DFT results

Compound, Functional, Remark, Doping limit in cm⁻³ (log10)
ZnTe–CdTe alloy (10% CdTe) doped with As to 10^18.2 cm⁻³ and grown at 500 °C at anion share 0.4, r²SCAN, "in holes, at the solubility limit", 19.43